We ran transition-state theory on r2SCAN+rVV10 (no better than guessing on published processes) on the initial uptake of bis(cyclopentadienyl)ruthenium after the inhibitor bis(dimethylamino)dimethylsilane (100 Pa; a layer with a one-molecule gap in each cell wherever it stays) on clean TiN(100) vs. amorphous Si₃N₄ (4.3 NH₂/nm², 4.3 NH/nm²) (precursor at 10 Pa) (remark: this method missed its lab check on sticking probabilities; first steps on ideal surfaces, not a film's selectivity; one patch of a glass that a learned potential made; the slab has a lower form; this approach missed its lab check on selectivity; uptake on TiN(100) is rough) and found that its log₁₀(r(TiN(100))/r(Si₃N₄)), T = 150 °C is 20.6 and its log₁₀(r(TiN(100))/r(Si₃N₄)), T = 250 °C is 16.9.